Simulation summary

Within PBEsol, CoSrNO2 in P4/mmm is found to have a density of states within about 0.2 eV of the Fermi level of 0.718 states/eV per atom, a spin polarisation near the Fermi level of -37.16 % and a largest spin moment on one atom of 0.360 μB.
Within PBE+U, FeLiSbO4 in Imma is found to have a largest spin moment on one atom of 3.750 μB.
the tantalum niobium vanadium nitride Ta3Nb2VN6 in P3 (+1.2% biaxial strain in the (0001) plane) was studied in optB86b-vdW, where its density of states within about 0.4 eV of the Fermi level equals 0.158 states/eV per atom.
Within PET-MAD-S 1.6+D3(BJ) (machine-learned potential), In4TeSeS2 in P3m1 (+1.5% biaxial strain in the (0001) plane, other dimensions held) is found to have an energy relative to the unstrained cell of 3.570 meV/atom and a mean in-plane stress, positive in tension of 1.266 GPa.
BiPCr2O6 in R3 was studied in PBE (remark: not the ground state), where its volume equals 12.5 Å³ per atom.
B2AlAsSb2 in P3m1 was studied in PBEsol, where its formation energy equals 0.17 eV per atom.
Within PBE+D3(BJ), AlGa2AsSb2 in P3m1 (remark: doubtful: the gap is so narrow that the bands may be inverted) is found to have a hole mass (harmonic mean over directions) of 0.077 m_e.
the potassium sodium iodide KNaI2 in R-3m was studied in r2SCAN, where its volume equals 38.8 Å³ per atom.
the bismuth nitride Bi3N5 in Imm2 was studied in PBEsol, where its volume equals 14.9 Å³ per atom.
Within PBE, polar orthorhombic HfO2 in Pca21 (+2% uniaxial strain along [100]) (remark: doubtful) is found to have an electron effective mass of 1.62 electron masses.
Pb2HfZrO6 in P4mm (+2% biaxial strain in the (100) plane) was studied in PET-OMat-S (machine-learned potential), where its energy relative to the unstrained cell equals 7.718 meV/atom and its mean in-plane stress, positive in tension equals 3.925 GPa.
Within PW91, ZnTiIr2 intermetallic in Fm-3m (-2.4% biaxial strain in the (111) plane) (remark: doubtful) is found to have a density of states within about 0.2 eV of the Fermi level of 0.099 states/eV per atom.
Within PBEsol, SnSi2CGe2 in Imm2 is found to have a formation energy of 0.36 eV per atom.
pyrite-type MgTe2 (+1.5% biaxial strain in the (111) plane) was studied in PBEsol (remark: doubtful), where its mean electronic relative permittivity equals 10.90 and its long-wavelength refractive index (mean over directions) equals 3.302.
CoCu intermetallic in Cmmm was studied in SevenNet-l3i5 (machine-learned potential), where its volume equals 11.3 Å³ per atom.
Within PBEsol, a 2D sheet of tungsten molybdenum selenide WMoSe4 (+1.6% uniaxial strain along a shortest lattice vector) is found to have an ionization energy of 5.28 eV.